Q: What does r2SCAN give for RhB [P63/mmc]?
A: The single-axis rms displacement u_rms (Rh, 0 K) is 0.032 angstrom and the single-axis rms displacement u_rms (B, 0 K) is 0.060 angstrom.